Task: estimate the DFT (r2SCAN) result for VWMoPd in I4mm.
Answer: V2MoPd–W2MoPd mixing energy (P4/nmm endmembers as reference) 8.975 meV per atom